compound; system; functional; remark; result
aqueous-phase reaction of HF2⁻ with GeH2F-GeH3 (Ge cluster model) that breaks the Ge-Ge bond; 3 added explicit waters, c(etchant) = 1 mol/L, along the associative path; r²SCAN-D4/SMD//B3LYP-D4; "this method missed its lab check; no saddle was found, so a constrained structure stands in for it"; ΔG of TS1 for Ge-F bond formation at 25 °C with respect to the separate reactants 33.3 kJ/mol
aqueous Ge-Si scission with OH⁻ as the etching species (GeH(GeH3)2-SiH3 cluster for SiGe); direct mechanism with no adduct intermediate, 3 additional explicit waters, etchant concentration 1 mol/L; PBE0-D3(BJ)/SMD//B3LYP-D4; "this method missed its lab check; no saddle was found, so a constrained structure stands in for it"; free energy of activation for step 1 (Ge-Si bond rupture with Ge-O bond formation) relative to the separate reactants at 25 °C 125.5 kJ/mol
Ge(GeH3)F2-GeH3 + F⁻ reaction in water (Ge-Ge cleavage, Ge cluster model); 3 added explicit waters, c(etchant) = 1 mol/L, along the associative path; ωB97M-V/SMD//B3LYP-D4; "this method missed its lab check; no saddle was found, so a constrained structure stands in for it"; ΔG of TS1 for Ge-F bond formation at 25 °C with respect to the separate reactants 32.5 kJ/mol
aqueous Si-O scission with H2PO4⁻ as the etching species (SiF3-OSi(OH)3 cluster for SiO2); 3 added explicit waters, c(etchant) = 1 mol/L, along the associative path; PBE0-D3(BJ)/SMD//B3LYP-D4; "this method missed its lab check; no saddle was found, so a constrained structure stands in for it"; ΔG of TS1 for Si-O bond formation at 25 °C with respect to the separate reactants -2.9 kJ/mol
the aqueous cleavage of the Si-F bond of Si(OH)F2-F by water (helped by HF); 3 further explicit waters, etchant at 1 mol/L, associative path; ωB97M-V/C-PCM//B3LYP-D4; "this method missed its lab check; in ωB97M-V/SMD it lies below a neighboring minimum, so is no barrier from that side"; "ΔG of TS1 for Si-O bond formation at 25 °C with respect to the separate reactants 36.8 kJ/mol; ΔG of TS2 vs. separated reactants (H transfer, 25 °C) 17.6 kJ/mol"
the aqueous cleavage of the Si-Si bond of SiH(NH2)2-SiH3 (a cluster model of silicon-rich nitride) by HF2⁻; 3 further explicit waters, etchant at 1 mol/L, associative path; PBE0-D3(BJ)/SMD//B3LYP-D4; "this method missed its lab check; in ωB97M-V/SMD it lies below a neighboring minimum, so is no barrier from that side"; ΔG of TS1 for Si-F bond formation at 25 °C with respect to the separate reactants 36.4 kJ/mol
the aqueous cleavage of the Si-O bond of Si(CH3)3-OSi(OH)3 (a cluster model of a silylated oxide or low-k film) by H2O2 (keeping its O-O bond); 3 further explicit waters, etchant at 1 mol/L, associative path; ωB97M-V/C-PCM//B3LYP-D4; "this method missed its lab check; in ωB97M-V/SMD it lies below a neighboring minimum, so is no barrier from that side"; "Gibbs free energy of the first transition state (Si-O bond formation and 2 H transfers) relative to the separated reactants at 25 °C 149.0 kJ/mol; free energy of the second transition state (Si–O bond breaking and 2 hydrogen transfers) with respect to the isolated reactants at 25 °C 153.7 kJ/mol"
hydrolysis of the Si–C bond in Si(OH)3-CH2SiH3 (a cluster model of SiC or SiCO) by water in aqueous solution; +3 explicit H2O, pure H2O, associative; ωB97M-V/SMD//B3LYP-D4; "this method missed its lab check; in ωB97M-V/SMD it lies below a neighboring minimum, so is no barrier from that side"; Gibbs free energy of the first transition state (Si-O bond formation and 2 H transfers) relative to the separated reactants at 25 °C 109.5 kJ/mol
H3PO4-mediated aqueous Si–O bond hydrolysis in the Si(NH2)2(OH)-OSiH3 cluster model of SiO_xN_y; 3 added explicit waters, c(etchant) = 1 mol/L, along the associative path; LC-ωPBE-D3(BJ)/SMD//B3LYP-D4; "this method missed its lab check; the vibrations don't confirm a saddle"; Gibbs energy of activation for TS1 measured from the separated reactants (Si-O formation and H transfer, 25 °C) 5.0 kJ/mol
aqueous Ge-Si scission with OH⁻ as the etching species (GeH2(SiH3)-SiH3 cluster for SiGe); direct mechanism with no adduct intermediate, 3 additional explicit waters, etchant concentration 1 mol/L; r²SCAN-D4/SMD//B3LYP-D4; "this method missed its lab check; no saddle was found, so a constrained structure stands in for it"; ΔG‡(TS1) from separated reactants for Ge–O formation, Ge–Si cleavage and H transfer at 25 °C 127.5 kJ/mol
H3PO4-facilitated reaction of water with Si(OH)3-SiH3 (a silicon cluster model) that breaks the Si–Si bond in aqueous solution; 3 added explicit waters, c(etchant) = 1 mol/L, along the associative path; ωB97M-V/C-PCM//B3LYP-D4; "this method missed its lab check; in ωB97M-V/SMD it lies below a neighboring minimum, so is no barrier from that side"; ΔG of TS1 for Si-O bond formation at 25 °C with respect to the separate reactants 67.8 kJ/mol
Ge wet-etch step modeled by Ge-Ge cleavage of the Ge(GeH3)(OH)2-GeH3 cluster with HF in water; 3 added explicit waters, c(etchant) = 1 mol/L, along the associative path; r²SCAN-D4/SMD//B3LYP-D4; "this method missed its lab check; in ωB97M-V/SMD it lies below a neighboring minimum, so is no barrier from that side"; Gibbs free energy of the first transition state (Ge-F bond formation and 2 H transfers) relative to the separated reactants at 25 °C 44.8 kJ/mol
aqueous Si-O scission with H2PO4⁻ as the etching species (Si(OSiH3)F2-OSiH3 cluster for SiO2); 3 added explicit waters, c(etchant) = 1 mol/L, along the associative path; r²SCAN-D4/SMD//B3LYP-D4; "this method missed its lab check; in ωB97M-V/SMD it lies below a neighboring minimum, so is no barrier from that side"; "ΔG of TS1 for Si-O bond formation at 25 °C with respect to the separate reactants 21.6 kJ/mol; TS3 free energy referenced to the free reactants (H transfer, 25 °C) 27.9 kJ/mol; ΔG(TS4) vs. separated reactants (H transfer, 25 °C) 22.0 kJ/mol"
the aqueous oxidation of the Si-H bond of Si(GeH3)2(SiH3)-H (a cluster model of SiGe) by H2O2; 3 further explicit waters, etchant at 1 mol/L, multistep oxidation; ωB97M-V/SMD//B3LYP-D4; "this method missed its lab check; in ωB97M-V/SMD it lies below a neighboring minimum, so is no barrier from that side"; Gibbs free energy of the first transition state (Si-O bond formation and 2 H transfers) relative to the separated reactants at 25 °C 102.6 kJ/mol
wet-etch step in which aqueous F⁻ breaks the Ge-H bond of the germanium model cluster Ge(GeH3)F2-H; 3 added explicit waters, c(etchant) = 1 mol/L, along the associative path; r²SCAN-D4/SMD//B3LYP-D4; "this method missed its lab check; no saddle was found, so a constrained structure stands in for it; in ωB97M-V/SMD it lies below a neighboring minimum, so is no barrier from that side"; ΔG of TS1 for Ge-F bond formation at 25 °C with respect to the separate reactants 31.1 kJ/mol
the aqueous cleavage of the Si-O bond of Si(OSiH3)2(CH3)-OSiH3 (a cluster model of a low-k organosilicate) by H2O2 (keeping its O-O bond); 3 further explicit waters, etchant at 1 mol/L, associative path; PBE0-D3(BJ)/SMD//B3LYP-D4; "this method missed its lab check; in ωB97M-V/SMD it lies below a neighboring minimum, so is no barrier from that side"; "Gibbs free energy of the first transition state (Si-O bond formation and 2 H transfers) relative to the separated reactants at 25 °C 103.4 kJ/mol; free energy of the second transition state (Si–O bond breaking and 2 hydrogen transfers) with respect to the isolated reactants at 25 °C 104.8 kJ/mol"
the aqueous oxidation of the Si-Si bond of SiHF-Si on an edge of a ten-atom cage cut from silicon and capped with H, as on a (100) face (a cluster model of silicon) by peracetic acid; 3 further explicit waters, etchant at 1 mol/L, multistep oxidation; PBE0-D3(BJ)/SMD//B3LYP-D4; "this method missed its lab check; in ωB97M-V/SMD it lies below a neighboring minimum, so is no barrier from that side"; Gibbs energy of activation for TS1 measured from the separated reactants (Si-O formation and H transfer, 25 °C) 35.7 kJ/mol
reaction of Si(OSiH3)F2–OSiH3 (model compound for SiO2) with H3PO4 and the H3O⁺ ion that cleaves the Si–O linkage in water; 3 extra explicit H2O, [preassociated etchant] = 1 M, associative mechanism; ωB97M-V/SMD//B3LYP-D4; "this method missed its lab check; in ωB97M-V/SMD it lies below a neighboring minimum, so is no barrier from that side"; "ΔG of TS1 for Si-O bond formation at 25 °C with respect to the separate reactants 52.4 kJ/mol; ΔG of TS2 vs. separated reactants (H transfer, 25 °C) 47.3 kJ/mol"
HF2⁻ attack on GeH3-OH in aqueous solution with Ge–O bond cleavage; 3 added explicit waters, c(etchant) = 1 mol/L, along the associative path; r²SCAN-D4/SMD//B3LYP-D4; "this method missed its lab check; no saddle was found, so a constrained structure stands in for it"; "Gibbs energy of activation for TS1 measured from the separated reactants (Ge-F formation and H transfer, 25 °C) 55.6 kJ/mol; ΔG_TS2 relative to the free reactants (Ge-O breaking, T = 25 °C) 29.2 kJ/mol"
the aqueous oxidation of the Ge-Si bond of GeH-Si at a corner of a ten-atom cage cut from silicon and capped with H, as on a (111) face, with Si elsewhere (a cluster model of SiGe) by H2O2; 3 further explicit waters, etchant at 1 mol/L, multistep oxidation; r²SCAN-D4/SMD//B3LYP-D4; "this method missed its lab check; in ωB97M-V/SMD it lies below a neighboring minimum, so is no barrier from that side"; Gibbs free energy of the first transition state (Si-O bond formation and 2 H transfers) relative to the separated reactants at 25 °C 74.5 kJ/mol
Si-Br bond cleavage in SiH(SiH3)2-Br (cluster model of halogen-etched Si) by aqueous HF2⁻; 3 added explicit waters, c(etchant) = 1 mol/L, along the associative path; PBE0-D3(BJ)/SMD//B3LYP-D4; "this method missed its lab check; in ωB97M-V/SMD it lies below a neighboring minimum, so is no barrier from that side"; Gibbs energy of activation for TS1 measured from the separated reactants (Si-F formation and H transfer, 25 °C) 25.3 kJ/mol
H2SO4-assisted hydrolysis of the Si–N bond in the silicon nitride cluster model Si(OH)3-NHSiH3 in aqueous solution; 3 extra explicit H2O, [preassociated etchant] = 1 M, associative mechanism; ωB97M-V/SMD//B3LYP-D4; "this method missed its lab check; in ωB97M-V/SMD it lies below a neighboring minimum, so is no barrier from that side"; ΔG of TS1 for Si-O bond formation at 25 °C with respect to the separate reactants 19.6 kJ/mol
aqueous cleavage of the B-N bond of B(OH)2-NHB(NH2)2 (a cluster model of boron nitride) by water; +3 explicit H2O, pure H2O, associative; LC-ωPBE-D3(BJ)/SMD//B3LYP-D4; "this method missed its lab check; in ωB97M-V/SMD it lies below a neighboring minimum, so is no barrier from that side"; ΔG of TS1 for B-O bond formation at 25 °C with respect to the separate reactants 60.1 kJ/mol
aqueous In-Sb scission with OH⁻ as the etching species (In(OH)2(H2O)-SbH2 cluster for InSb); reactants plus 3 explicit H2O, etchant conc. 1 M, hydrolysis route; LC-ωPBE-D3(BJ)/SMD//B3LYP-D4; "this method missed its lab check; no saddle was found, so a constrained structure stands in for it; includes the metal's uptake of water; the metal may hold too few waters"; free energy of activation for step 1 (In-Sb bond rupture with In-O bond formation) relative to the separate reactants at 25 °C 66.8 kJ/mol